* LaRuGe (#129), r2SCAN structure: HSE06 + Boltzmann transport with a constant mean free path (remark: the same calculation in r2SCAN missed its lab check; a component's sign depends on the scattering that is assumed) ordinary weak-field Hall coefficient at 295 K (negative if electron-like) (field along a) 1.63 ×10⁻¹⁰ m³/C, ordinary weak-field Hall coefficient at 295 K (negative if electron-like) (field along c) 3.60 ×10⁻¹⁰ m³/C, ordinary weak-field Hall coefficient at 295 K (negative if electron-like) (averaged over directions) 2.29 ×10⁻¹⁰ m³/C
* LaPt4Ge12 (Im-3), r2SCAN structure: PBEsol + Boltzmann transport with a constant relaxation time (remark: the same calculation in r2SCAN missed its lab check on Hall coefficients for a constant mean free path) ordinary weak-field Hall coefficient at 295 K (negative if electron-like) 1.32 ×10⁻¹⁰ m³/C
* Hf3Ni2Si3 (#63), r2SCAN structure, axes a < b < c: HSE06 + Boltzmann transport with a constant mean free path (remark: the same calculation in r2SCAN missed its lab check) ordinary weak-field Hall coefficient at 295 K (negative if electron-like) (field along a) -1.11 ×10⁻¹⁰ m³/C, ordinary weak-field Hall coefficient at 295 K (negative if electron-like) (field along b) 0.494 ×10⁻¹⁰ m³/C, ordinary weak-field Hall coefficient at 295 K (negative if electron-like) (field along c) 8.47 ×10⁻¹⁰ m³/C, ordinary weak-field Hall coefficient at 295 K (negative if electron-like) (averaged over directions) 2.62 ×10⁻¹⁰ m³/C
* TlBi2 (#191), r2SCAN structure: r2SCAN + Boltzmann transport with a constant mean free path (remark: this method missed its lab check; without dispersion, so weakly bound layers or chains may lie too far apart; the lattice has imaginary phonons at 295 K in one or more functionals; a component's sign depends on the scattering that is assumed) ordinary weak-field Hall coefficient at 295 K (negative if electron-like) (field along a) -0.894 ×10⁻¹⁰ m³/C, ordinary weak-field Hall coefficient at 295 K (negative if electron-like) (field along c) -4.41 ×10⁻¹⁰ m³/C, ordinary weak-field Hall coefficient at 295 K (negative if electron-like) (averaged over directions) -2.06 ×10⁻¹⁰ m³/C
* Zr5Sn3S (#193), r2SCAN structure: r2SCAN + Boltzmann transport with a constant relaxation time (remark: this method missed its lab check on Hall coefficients for a constant mean free path; a component's sign depends on the scattering that is assumed; so anisotropic that a polycrystal's value can lie far from the mean) ordinary weak-field Hall coefficient at 295 K (negative if electron-like) (field along a) 5.84 ×10⁻¹⁰ m³/C, ordinary weak-field Hall coefficient at 295 K (negative if electron-like) (field along c) 1.10 ×10⁻¹⁰ m³/C, ordinary weak-field Hall coefficient at 295 K (negative if electron-like) (averaged over directions) 4.26 ×10⁻¹⁰ m³/C
* YZn3 (#62), r2SCAN structure, axes b < a < c: r2SCAN + spin-orbit coupling + Boltzmann transport with a constant mean free path (remark: the same calculation in r2SCAN missed its lab check) ordinary weak-field Hall coefficient at 295 K (negative if electron-like) (field along a) 2.19 ×10⁻¹⁰ m³/C, ordinary weak-field Hall coefficient at 295 K (negative if electron-like) (field along b) 1.81 ×10⁻¹⁰ m³/C, ordinary weak-field Hall coefficient at 295 K (negative if electron-like) (field along c) 5.89 ×10⁻¹⁰ m³/C, ordinary weak-field Hall coefficient at 295 K (negative if electron-like) (averaged over directions) 3.30 ×10⁻¹⁰ m³/C
* CsCl-type ruthenium monosilicide, r2SCAN structure: HSE06 + Boltzmann transport with a constant mean free path (remark: the same calculation in r2SCAN missed its lab check; the mean Hall coefficient's sign depends on the scattering that is assumed) ordinary weak-field Hall coefficient at 295 K (negative if electron-like) -2.05 ×10⁻¹⁰ m³/C
* Ca5Ge3 (#140), r2SCAN structure: PBEsol + Boltzmann transport with a constant mean free path (remark: the same calculation in r2SCAN missed its lab check; the structure isn't fully relaxed; a component's sign depends on the scattering that is assumed) ordinary weak-field Hall coefficient at 295 K (negative if electron-like) (field along a) 30.7 ×10⁻¹⁰ m³/C, ordinary weak-field Hall coefficient at 295 K (negative if electron-like) (field along c) -42.7 ×10⁻¹⁰ m³/C, ordinary weak-field Hall coefficient at 295 K (negative if electron-like) (averaged over directions) 6.27 ×10⁻¹⁰ m³/C
* MgNi6Ge6 (#191), r2SCAN structure: r2SCAN + Boltzmann transport with a constant mean free path (remark: this method missed its lab check; so anisotropic that a polycrystal's value can lie far from the mean) ordinary weak-field Hall coefficient at 295 K (negative if electron-like) (field along a) -1.59 ×10⁻¹⁰ m³/C, ordinary weak-field Hall coefficient at 295 K (negative if electron-like) (field along c) -4.90 ×10⁻¹⁰ m³/C, ordinary weak-field Hall coefficient at 295 K (negative if electron-like) (averaged over directions) -2.69 ×10⁻¹⁰ m³/C
* YNiB4 (#139), r2SCAN structure: r2SCAN + spin-orbit coupling + Boltzmann transport with a constant relaxation time (remark: the same calculation in r2SCAN missed its lab check on Hall coefficients for a constant mean free path; a component's sign depends on the scattering that is assumed) ordinary weak-field Hall coefficient at 295 K (negative if electron-like) (field along a) 2.52 ×10⁻¹⁰ m³/C, ordinary weak-field Hall coefficient at 295 K (negative if electron-like) (field along c) -12.1 ×10⁻¹⁰ m³/C, ordinary weak-field Hall coefficient at 295 K (negative if electron-like) (averaged over directions) -2.35 ×10⁻¹⁰ m³/C
* CaSn3 (#221), r2SCAN structure: PBEsol + Boltzmann transport with a constant mean free path (remark: the same calculation in r2SCAN missed its lab check; the lattice has imaginary phonons at 295 K in one or more functionals) ordinary weak-field Hall coefficient at 295 K (negative if electron-like) 2.87 ×10⁻¹⁰ m³/C
* SrHg (#221), r2SCAN structure: PBEsol + Boltzmann transport with a constant mean free path (remark: the same calculation in r2SCAN missed its lab check) ordinary weak-field Hall coefficient at 295 K (negative if electron-like) 0.573 ×10⁻¹⁰ m³/C
* Ta6S (#2), r2SCAN structure, axes a < c < b: r2SCAN + Boltzmann transport with a constant relaxation time (remark: this method missed its lab check on Hall coefficients for a constant mean free path; the mean Hall coefficient's sign depends on the scattering that is assumed) ordinary weak-field Hall coefficient at 295 K (negative if electron-like) (averaged over directions) -5.11 ×10⁻¹⁰ m³/C
* BaAl2Ge2 (#62), r2SCAN structure, axes b < a < c: r2SCAN + Boltzmann transport with a constant mean free path (remark: this method missed its lab check; its Fermi surface is small, so slight doping could change this greatly; the mean Hall coefficient's sign depends on the scattering that is assumed; the bands' parts of the mean Hall coefficient nearly cancel, so unequal scattering could change even its sign; so anisotropic that a polycrystal's value can lie far from the mean) ordinary weak-field Hall coefficient at 295 K (negative if electron-like) (field along a) 162 ×10⁻¹⁰ m³/C, ordinary weak-field Hall coefficient at 295 K (negative if electron-like) (field along b) 54.3 ×10⁻¹⁰ m³/C, ordinary weak-field Hall coefficient at 295 K (negative if electron-like) (field along c) -83.1 ×10⁻¹⁰ m³/C, ordinary weak-field Hall coefficient at 295 K (negative if electron-like) (averaged over directions) 44.5 ×10⁻¹⁰ m³/C
* Ca2SnGe2 (P4/mbm), r2SCAN structure: LAK + Boltzmann transport with a constant mean free path (remark: the same calculation in r2SCAN missed its lab check) ordinary weak-field Hall coefficient at 295 K (negative if electron-like) (field along a) -1.11 ×10⁻¹⁰ m³/C, ordinary weak-field Hall coefficient at 295 K (negative if electron-like) (field along c) 6.50 ×10⁻¹⁰ m³/C, ordinary weak-field Hall coefficient at 295 K (negative if electron-like) (averaged over directions) 1.42 ×10⁻¹⁰ m³/C
* Y4PtGa12 (#229), r2SCAN structure: r2SCAN + spin-orbit coupling + Boltzmann transport with a constant mean free path (remark: the same calculation in r2SCAN missed its lab check) ordinary weak-field Hall coefficient at 295 K (negative if electron-like) 2.79 ×10⁻¹⁰ m³/C
* BaRu2Ge2 (#70), r2SCAN structure, axes a < b < c: r2SCAN + Boltzmann transport with a constant mean free path (remark: this method missed its lab check; the mean Hall coefficient's sign depends on the scattering that is assumed; the bands' parts of the mean Hall coefficient nearly cancel, so unequal scattering could change even its sign; so anisotropic that a polycrystal's value can lie far from the mean) ordinary weak-field Hall coefficient at 295 K (negative if electron-like) (field along a) 41.5 ×10⁻¹⁰ m³/C, ordinary weak-field Hall coefficient at 295 K (negative if electron-like) (field along b) -3.85 ×10⁻¹⁰ m³/C, ordinary weak-field Hall coefficient at 295 K (negative if electron-like) (field along c) -9.01 ×10⁻¹⁰ m³/C, ordinary weak-field Hall coefficient at 295 K (negative if electron-like) (averaged over directions) 9.56 ×10⁻¹⁰ m³/C
* BaMgGe (#129), r2SCAN structure: r2SCAN + Boltzmann transport with a constant mean free path (remark: this method missed its lab check; its Fermi surface is small, so slight doping could change this greatly; the mean Hall coefficient's sign depends on the scattering that is assumed; the bands' parts of the mean Hall coefficient nearly cancel, so unequal scattering could change even its sign; so anisotropic that a polycrystal's value can lie far from the mean) ordinary weak-field Hall coefficient at 295 K (negative if electron-like) (field along a) -1.17 ×10⁻¹⁰ m³/C, ordinary weak-field Hall coefficient at 295 K (negative if electron-like) (field along c) 25.6 ×10⁻¹⁰ m³/C, ordinary weak-field Hall coefficient at 295 K (negative if electron-like) (averaged over directions) 7.75 ×10⁻¹⁰ m³/C
* Y2Ni3Si5 (#72), r2SCAN structure, axes c < a < b: HSE06 + Boltzmann transport with a constant relaxation time (remark: the same calculation in r2SCAN missed its lab check on Hall coefficients for a constant mean free path) ordinary weak-field Hall coefficient at 295 K (negative if electron-like) (field along a) 5.27 ×10⁻¹⁰ m³/C, ordinary weak-field Hall coefficient at 295 K (negative if electron-like) (field along b) 8.02 ×10⁻¹⁰ m³/C, ordinary weak-field Hall coefficient at 295 K (negative if electron-like) (field along c) 14.9 ×10⁻¹⁰ m³/C, ordinary weak-field Hall coefficient at 295 K (negative if electron-like) (averaged over directions) 9.41 ×10⁻¹⁰ m³/C
* La2Ir3Ge5 (Ibam), r2SCAN structure, axes c < a < b: LAK + Boltzmann transport with a constant relaxation time (remark: the same calculation in r2SCAN missed its lab check on Hall coefficients for a constant mean free path) ordinary weak-field Hall coefficient at 295 K (negative if electron-like) (field along a) 4.38 ×10⁻¹⁰ m³/C, ordinary weak-field Hall coefficient at 295 K (negative if electron-like) (field along b) -1.77 ×10⁻¹⁰ m³/C, ordinary weak-field Hall coefficient at 295 K (negative if electron-like) (field along c) 16.4 ×10⁻¹⁰ m³/C, ordinary weak-field Hall coefficient at 295 K (negative if electron-like) (averaged over directions) 6.35 ×10⁻¹⁰ m³/C
* Zr2Ni12P7 (#174), r2SCAN structure: r2SCAN + spin-orbit coupling + Boltzmann transport with a constant relaxation time (remark: the same calculation in r2SCAN missed its lab check on Hall coefficients for a constant mean free path; the mean Hall coefficient's sign depends on the scattering that is assumed; so anisotropic that a polycrystal's value can lie far from the mean) ordinary weak-field Hall coefficient at 295 K (negative if electron-like) (field along a) 5.96 ×10⁻¹⁰ m³/C, ordinary weak-field Hall coefficient at 295 K (negative if electron-like) (field along c) -3.46 ×10⁻¹⁰ m³/C, ordinary weak-field Hall coefficient at 295 K (negative if electron-like) (averaged over directions) 2.82 ×10⁻¹⁰ m³/C
* PdAl2 (#225): r2SCAN + Boltzmann transport with electron-phonon scattering (remark: this method missed its lab check on Hall coefficients for a constant mean free path) ordinary weak-field Hall coefficient at 295 K (negative if electron-like) 0.747 ×10⁻¹⁰ m³/C, phonon-limited Hall mobility at 295 K 12 cm²/(V s)
* Mg3In (R-3m), r2SCAN structure: LAK + Boltzmann transport with a constant relaxation time (remark: the same calculation in r2SCAN missed its lab check on Hall coefficients for a constant mean free path) ordinary weak-field Hall coefficient at 295 K (negative if electron-like) (field along a) 1.48 ×10⁻¹⁰ m³/C, ordinary weak-field Hall coefficient at 295 K (negative if electron-like) (field along c) -0.547 ×10⁻¹⁰ m³/C, ordinary weak-field Hall coefficient at 295 K (negative if electron-like) (averaged over directions) 0.801 ×10⁻¹⁰ m³/C
* NbPtGe (#62), r2SCAN structure, axes b < a < c: r2SCAN + Boltzmann transport with a constant mean free path (remark: this method missed its lab check) ordinary weak-field Hall coefficient at 295 K (negative if electron-like) (field along a) -1.69 ×10⁻¹⁰ m³/C, ordinary weak-field Hall coefficient at 295 K (negative if electron-like) (field along b) -7.26 ×10⁻¹⁰ m³/C, ordinary weak-field Hall coefficient at 295 K (negative if electron-like) (field along c) -2.87 ×10⁻¹⁰ m³/C, ordinary weak-field Hall coefficient at 295 K (negative if electron-like) (averaged over directions) -3.94 ×10⁻¹⁰ m³/C